DD-PBE0 predicts that interstitial H in amorphous In2O3 (in cells of 150 atoms) (mean over sites) (remark: a learned potential made the glass; not checked against measurements; in r2SCAN it would probably ionise first at most sites; a larger cell would probably lower r2SCAN's barrier at most sites) has a lowest barrier for a single H hop between metal atoms, charge state -1 of 0.83 eV.

r2SCAN with semicore states gives an O atom (bonded to 1 In, 1 Ga and 1 Zn at 1.78 to 2.09 Å) in non-crystalline In–Ga–Zn oxide with [In]:[Ga]:[Zn] = 1:4:1 (defect-free, quenched sample 5) (remark: such values missed their lab check; a learned potential made the glass) an electric quadrupole coupling constant C_Q of the O-17 nucleus of -4.53 MHz.

RPBE//rev-vdW-DF2 gives the dissociation of adsorbed CH3CH2OH into CH3CHOH* and H* on Ru(0001) bearing 1.3 2,4-dimethylpentadienyl per nm² (1.59 nm² cell, dmpd: 2,4-dimethylpentadienyl) (remark: any barrier to entering the layer is left out) an energy of the activated complex relative to the reactant in the gas phase of 1.02 eV.

DFT (r2SCAN) predicts that a Zn atom (bonded to 3 O and 1 H; to 4 O without the defect; 1.51 Å from the defect) at an O vacancy holding one H (charge -1; as H on metal; the missing O was bonded to 2 In and 2 Zn; nearest metals Zn at 1.5 Å, In at 1.7 Å, Zn at 2.1 Å, In at 2.5 Å and In at 3.5 Å) in amorphous In-Ga-Zn oxide (In:Ga:Zn = 2:1:3) (remark: such values missed their lab check; a learned potential made the glass; it may ionize in a larger cell; metals trap two of the electrons, and in HSE06 such forms are almost never as stable as charge +1) has a ⁶⁷Zn quadrupole coupling constant (C_Q) of 26.1 MHz and an electric field gradient asymmetry parameter of 0.10.

harmonic transition-state theory on r2SCAN+rVV10//rev-vdW-DF2 predicts that the elementary step ScBr3* → ScBr2* + Br* on Al3Sc(111) (Al/Sc termination, H precoverage 10.3 nm⁻²) (1.16 nm² cell) (remark: the same calculation in rev-vdW-DF2 missed its lab check on clean surfaces' barriers; the barrier may be too high, as the path starts above the reactants' lowest state; no saddle was found on the path; may be too fast, as any rise to the separated fragments isn't counted) has a log10(k1/s⁻¹), forward step, T = 200 °C of 1.5, a log10(k1/s⁻¹), forward step, T = 300 °C of 3.7, a log10(k1/s⁻¹), forward step, T = 400 °C of 5.2 and a log10(sr) at 300 °C, with sr the reactive sticking coefficient without blocking by the layer of 0.0.

HSE06 on r2SCAN geometries predicts that an O atom (bonded to 1 In and 3 Zn; 3.25 Å from the defect) at interstitial H (charge -1; as H on metal; nearest metals Zn at 1.6 Å, Zn at 1.7 Å, In at 2.8 Å, Zn at 2.8 Å and Zn at 3.3 Å) in amorphous In-Zn oxide (In:Zn = 1:2) (remark: such values missed their lab check; a learned potential made the glass; usually not the lowest form at this charge) has an electric quadrupole coupling constant C_Q of the O-17 nucleus of -1.51 MHz.

r2SCAN+rVV10 on rev-vdW-DF2 geometries predicts that an ordered monolayer of the alkyne C12H5F17 (R-C≡CH → RCC* + ½ H2, R = 1H,1H,2H,2H-perfluorodecyl) on clean Rh(111) (remark: not checked against measurements; a small difference, which magnifies errors) has a differential reaction energy per molecule from 2.30 to 2.68 molecules/nm² (negative = favorable) of -3.3 eV and a differential reaction energy per molecule from 2.68 to 3.22 molecules/nm² (negative = favorable) of -3.0 eV.

LAK with a full core hole on r2SCAN geometries gives an O atom (of a hydroxyl; neighbours Ga at 1.95 Å (which has 5 O), Ga at 1.99 Å (5 O); H at 0.974 Å; 0.97 Å from the defect) at interstitial H (charge +1; as a hydroxyl; nearest metals Ga at 2.5 Å, Ga at 2.5 Å, Ga at 3.3 Å, Zn at 3.4 Å and Ga at 3.5 Å) in non-crystalline In–Ga–Zn oxide with [In]:[Ga]:[Zn] = 1:3:2 (1 eV broadening, energy scale calibrated to ZnO's measured peak) (remark: not checked against measurements; a learned potential made the glass) a X-ray absorption cross-section σ at O K-edge peak 1 of 2 of 1.61 Mb and an O K-edge XANES peak height (absolute cross section, 2nd of 2 peaks) of 0.49 Mb.

ωB97X-D3(BJ) gives the transition state of the gas-phase ligand exchange SiH2(CH3)(N(CH3)2) + BH3 → SiH3N(CH3)2 + BH2CH3 (singlet path) a forming B–C bond length of 1.91 Å and a Mayer bond order between the bond-forming B and C atoms of 0.48.

HISS predicts that a Si dangling bond (backed by three Si, a centre of the Pb family) near the interface of SiO2 on (001) silicon (0.9 Å into the Si from interface 1, total charge 0, reaction: Si-Cl + H2O → Si-OH + HCl) (remark: one path at one site in one model; more than one step, with one saddle converged; not checked against measurements) has an activation energy of the forward reaction of 1.63 eV.

r2SCAN+rVV10 predicts that the etch step (*CH2)2(*O)SiF + H2O(g) → (*CH2)2SiF(OH) + *OH (H2O breaking the Si-O back bond; CH2 in place of two of the site's O neighbours) on α-cristobalite SiO2(101) surface with 4.9 single silanols/nm² (1.63 nm² cell) has an out-of-plane dipole change per cell with the reaction products still adsorbed (relative to the surface before reaction, positive outwards) of -0.03 e Å.

rev-vdW-DF2 gives the band of the C-H stretch of CH3 bonded to N (3 modes per cell) at the reacting site after the step C-H* + Hf(NMe2)4 → C-Hf(NMe2)3* + HNMe2 on (111)-oriented diamond with hydrogen termination (one H per topmost C) (0.9 nm² cell) (remark: the product may have lower forms) an average bond length for the stretching mode of 1.099 Å.

LAK on r2SCAN geometries gives a Zn atom (bonded to 4 O at 1.93 to 2.14 Å) in amorphous Ga-Zn oxide (Ga:Zn = 1:5) (defect-free, quenched sample 5) (remark: such values missed their lab check; a learned potential made the glass) a ⁶⁷Zn quadrupole coupling constant (C_Q) of 22.2 MHz.

DFT (r2SCAN) gives polar orthorhombic Hf0.5Zr0.5O2 (space group Pca2_1) with 6.25% of the cations replaced by Sc and 3.12% by W (stress-free, one quasi-random Zr15Hf14Sc2WO64 cell, uniform polarization reversal through the tetragonal structure) (remark: not checked against measurements) an energy barrier for polarization reversal of 54.8 meV per formula unit, a ΔE(reversed − initial), same dopant site occupancy of -0.7 meV per formula unit and a Ps along c (ΔP/2) of 51.3 μC cm⁻².

r2SCAN+rVV10 predicts that a Pca2_1 ZrO2(111) ferroelectric capacitor with V(111) electrodes under short-circuit boundary conditions (6 cation planes thick, bcc V strained to fit the film, abrupt single-domain model, polarization counted from cubic fluorite) (remark: the same calculation in HSE06 missed its lab check; an electrode reconstructed) has an n-type SBH (polarization away from the interface) of 0.86 eV, an electron barrier Φe at the interface with positive bound polarization charge of 1.02 eV, a depth of the valence-band maximum below the electrode Fermi level (P away from the interface) of 3.51 eV and a depth of the valence-band maximum below the electrode Fermi level (P toward the interface) of 3.35 eV.

DFT (r2SCAN) predicts that decohesion at a (10-10) layer of aluminum atoms substituting for gallium in hexagonal GaN (P6_3mc, no. 186) (wurtzite structure, 1.51 Al per nm² or 1 per 4 primitive cells of the plane, neutral cell, cut between atomic planes 1.84 Å apart, with Ga and N outermost on both sides) has a decohesion stress at 0.25 Å opening without atomic relaxation of 32.8 GPa, a decohesion stress at 0.45 Å opening without atomic relaxation of 37.8 GPa, a decohesion stress at 0.65 Å opening without atomic relaxation of 35.6 GPa, a decohesion stress at 0.9 Å opening without atomic relaxation of 29.0 GPa, a decohesion stress at 1.4 Å opening without atomic relaxation of 15.5 GPa and a decohesion stress at 2.2 Å opening without atomic relaxation of 4.74 GPa.

ωB97X-D3(BJ) gives the transition state of the gas-phase ligand exchange Mo(CH2CHCH2)Cp(CO)2 + TiCl4 → MoCpCl(CO)2 + Ti(CH2CHCH2)Cl3 (singlet path, step 1 of 2) an unsigned imaginary frequency νi of 161 1/cm and a sum of Hirshfeld charges on the atoms of the first reactant of 0.38 e.

harmonic transition-state theory on optB88-vdW//rev-vdW-DF2 predicts that CH3C(CH)CH3(ads) → CH3C(C)CH3(ads) + H(ads) on Al-terminated D023-ZrAl3(110) (remark: the same calculation in rev-vdW-DF2 missed its lab check on barriers) has a log10(k1/s⁻¹), forward step, T = 200 °C of 4.8, a log10(k1/s⁻¹), forward step, T = 300 °C of 6.2, a log10(k1/s⁻¹), forward step, T = 400 °C of 7.2 and a log10 kb (s⁻¹ per site, unit coverages) at 300 °C of 7.8.

LAK on r2SCAN geometries predicts that an O atom (bonded to 4 In at 2.12 to 2.30 Å) in amorphous indium zinc oxide with an atomic In:Zn ratio of 5:1 (defect-free, quenched sample 7) (remark: such values missed their lab check; a learned potential made the glass) has an electric quadrupole coupling constant C_Q of the O-17 nucleus of -2.15 MHz.

ωB97M-V/SMD//B3LYP-D4 gives the first transition state (TS1) for OH⁻ attack on AlCl2(H2O)-SbH2 (a cluster representing AlSb) leading to Al–Sb bond rupture in water (3 further explicit waters, etchant at 1 mol/L, hydrolysis; at this point: Al-Sb breaks) a WBI(Al–Sb_leaving) of 0.28, an IAO atomic charge at the Al centre of 1.14 e and an IAO atomic charge on the departing Sb atom of -0.49 e.

ωB97M-V//ωB97X-D3(BJ) predicts that gaseous MoCl5(py)⁻ (anion of: pentachloro(pyridine)molybdenum) has a multiplicity of the most stable spin state of 3.

r2SCAN ΔSCF on r2SCAN+rVV10 geometries gives a C atom (in CO; bonded to O, and to 3 W of the surface) of reacted Mo(CO)6 (split into C5MoO5 (on O) and CO (on W)) on p(2×1)-O/W(110) (0.5 ML, threefold hollow) (coverage 0.88 per nm²) (remark: not checked against measurements; other products may be lower) a C 1s core-level shift (work function of the adsorbate-free surface added) with respect to C bound to O and Mo in gaseous molybdenum hexacarbonyl of -3.17 eV, an initial-state part of the C 1s shift (relative to C bonded to O and Mo in gaseous hexacarbonylmolybdenum, after adding the adsorbate-free surface's work function) of -0.08 eV and a final-state (screening) part of the C 1s shift (relative to C bonded to O and Mo in gaseous hexacarbonylmolybdenum, after adding the adsorbate-free surface's work function) of -3.09 eV.

DFT (r2SCAN) predicts that an O atom (neighbours Ga at 1.81 Å (which has 4 O), Ga at 1.86 Å (4 O)) in amorphous In-Ga-Zn oxide (In:Ga:Zn = 1:2:1) (defect-free, quenched sample 8) (remark: not checked against measurements; a learned potential made the glass) has a ΔEB(O 1s, initial state) with respect to the pristine-film O average of 0.22 eV.

LAK on r2SCAN geometries predicts that an O atom (bonded to 2 Ga and 1 Zn; 3.75 Å from the defect) at an O vacancy holding one H (charge +1; as H on metal; the missing O was bonded to 2 Ga and 1 Zn; nearest metals Ga at 1.8 Å, Ga at 1.9 Å, Zn at 2.6 Å, Zn at 2.9 Å and Ga at 3.3 Å) in amorphous gallium zinc oxide with an atomic Ga:Zn ratio of 1:1 (remark: such values missed their lab check; a learned potential made the glass) has an electric quadrupole coupling constant C_Q of the O-17 nucleus of 5.23 MHz.